DFT results

* dried amorphous SiO2 with 1.4 × 10¹⁴ free OH/cm² and strained, exposed surface Si, tetrakis(dimethylamido)hafnium adsorbed on a full inhibitor layer of butanethiol (bound by BuSH → C4H9S* + H*; 0.7 per nm²), 1.45 nm² cell: transition-state theory on rev-vdW-DF2//r2SCAN+rVV10 (remark: not checked against measurements; one patch of a glass that a learned potential made; the slab has a lower form; with estimated vibrations) Arrhenius E_des for intact molecular desorption at 250 °C 1.68 eV, log10 of the molecular desorption rate constant in s⁻¹ at 150 °C 4.4, log10 of the molecular desorption rate constant in s⁻¹ at 250 °C 8.3, log10 of the molecular desorption rate constant in s⁻¹ at 350 °C 10.9
* amorphous Si3N4 with 4.3 NH2 and 4.3 NH per nm², bis(2,4-dimethylpentadienyl)ruthenium adsorbed on a full inhibitor layer of acetylacetone (enol) (bound by Hacac + NH2* → C5H7O2* + NH3; 3.4 per nm²), less one molecule per cell,, 1.16 nm² cell: transition-state theory on optB88-vdW//r2SCAN+rVV10 (remark: not checked against measurements; one patch of a glass that a learned potential made; the slab has a lower form; with estimated vibrations) Arrhenius E_des for intact molecular desorption at 250 °C 1.06 eV, log10 of the molecular desorption rate constant in s⁻¹ at 150 °C 6.2, log10 of the molecular desorption rate constant in s⁻¹ at 250 °C 8.7, log10 of the molecular desorption rate constant in s⁻¹ at 350 °C 10.3